Simulation summary

* Co4LaCaGe4 in P4/mmm, tetragonal: r2SCAN meta-GGA volume 16 Å³/atom
* Sc2CoSn in P4/mmm: DFT (PBEsol) volume 18 Å³/atom